First-principles data

1. GeSi5 [I-4m2]: r2SCAN (remark: without LO-TO splitting) top optical phonon 505 cm-1